Computed values

crystal; method; ΔG_seg (bulk → GB) [eV]; strongest segregation energy [eV]; volume misfit of the solute atom [Å3]
Al in Cu at 750 K; DFT-r2SCAN; -0.144; -0.232; 2.64
Rh in Al at 600 K; DFT-r2SCAN; -0.479; -0.704; -6.88